Simulation summary

a normal Hf-O bond in the near-interface region of HfO2 on Ge(001) (1.8 Å into the amorphous HfO2 from interface 1, the upper (001) face of Ge against HfO2, total charge 0, reaction: among the atoms of Hf-O + HF, a step that breaks O-Hf, O-Hf, O-Hf, O-Hf, Hf-O and O-H and forms O-Hf and O-H) was studied in DFT-HSE06 (remark: one path at one site in one model; not checked against measurements), where its reaction energy (negative = exothermic) equals -0.60 eV.
Within RPBE, a Si₂Ge-back-bonded Ge dangling bond near the interface of SiO2 with strain-free Si0.25Ge0.75(001) (1.4 Å into the Si0.25Ge0.75 from interface 1, total charge 0, reaction: Ge-H → bare Ge + H in a nearby bond) (remark: one path at one site in one model; the same calculation in HSE06 missed its lab check) is found to have a reaction energy (negative = exothermic) of 1.45 eV.
an O vacancy near the nitrided SiO2/4H-SiC interface (polar faces) (0.4 Å into the amorphous SiO2 from interface 1, the Si face, (0001), of 4H-SiC against nitrided SiO2, total charge 0, reaction: Si-Si + NH3 → Si-NH2 + H-Si) was studied in HISS (remark: one path at one site in one model; an end point may not be fully relaxed; may include a change elsewhere in the stack; the path dips below its start; not checked against measurements), where its reaction energy (negative = exothermic) equals -0.83 eV.
Within DFT-HSE06, an intact Si-O bond near the interface of HfO2/SiO2 on Si(110) (1.0 Å into the amorphous SiO2 from interface 1, the upper (110) face of Si against SiO2, total charge 0, reaction: among the atoms of Si-O + H2O, a step that breaks O-H and forms O-H, O-Hf and Si-O) (remark: one path at one site in one model; an end point may not be fully relaxed; may include a change elsewhere in the stack; not checked against measurements) is found to have a reaction energy (negative = exothermic) of 0.32 eV.
an O vacancy in the near-interface region of crystalline monoclinic HfO2(001) on amorphous SiO2 (0.5 Å into the monoclinic HfO2 from interface 2, total charge +2, reaction: H in the O vacancy + H on a nearby anion → the vacancy + H2) was studied in HISS (remark: one path at one site in one model; an end point may not be fully relaxed; the path dips below its start; not checked against measurements), where its reaction energy (negative = exothermic) equals -0.52 eV.
an As DB (AsGaIn back-bonded) near Al2O3/In0.5Ga0.5As(001) with As termination (1.4 Å into the In0.5Ga0.5As from interface 2, the lower As-terminated (001) face of In0.5Ga0.5As against Al2O3, total charge 0, reaction: among the atoms of As-Cl + H2O, a step that breaks As-Cl, Al-O, Al-O and O-H and forms As-O, O-H, O-Al, Al-Cl and Al-O) was studied in RPBE (remark: one path at one site in one model; an end point may not be fully relaxed; the path dips below its start; not checked against measurements), where its reaction energy (negative = exothermic) equals 1.42 eV.
Within DFT-r2SCAN, a normal As–As bond in the vicinity of the GaAs(001)/Al2O3 interface (GaAs with As termination) (1.5 Å into the GaAs from interface 2, the lower As-terminated (001) face of GaAs against Al2O3, total charge 0, reaction: As-As + H2O → As-OH + H-As) (remark: one path at one site in one model; may include a change elsewhere in the stack; not checked against measurements) is found to have a reaction energy (negative = exothermic) of 1.14 eV.